Neutral V(Zr) in 1T-Te2Zr (Zr-rich) was studied in r2SCAN, where its E_f equals 4.93 eV.